Computed values

Task: estimate the DFT (r2SCAN) result for Mg3Au12Ga in P4/mmm.
Answer: Au 5d partial density of states at the Fermi level per eV per Au atom 0.092, Ga 4s partial density of states at the Fermi level per eV per Ga atom 0.16 and Ga 4p partial density of states at the Fermi level per eV per Ga atom 0.55

Q: What does r2SCAN+rVV10 give for orthorhombic Y4CTe3 in Cmmm (remark: metallic, and in good metals electrons carry most of the heat)?
A: The B/G ratio is 1.63, the P-wave velocity V_P is 4.72 km/s, the shear wave velocity is 2.75 km/s, the Debye velocity is 3.05 km/s, the Debye temperature is 306 K and the κ_min is 0.65 W/m·K.

Task: estimate the r2SCAN shifted to the HSE06 gap result for orthorhombic Bi2CdGeO6 in Pbcn.
Answer: E_onset (direct absorption, α = 1/μm) 3.66 eV, calculated energy difference ΔE (absorption onset minus band gap) 0.51 eV, E_onset (direct absorption, α = 10/μm) 4.55 eV, α at 589 nm (direct transitions only) 0.00 per μm and ideal PCE at 0.5 μm absorber thickness (direct transitions only) 0.7 %

Task: estimate the r2SCAN+rVV10 result for rhombohedral La2TeS in R-3m.
Answer: real part of the relative permittivity at 633 nm -1.2 and absorptive part ε_2 of the complex permittivity for 633 nm light 3.1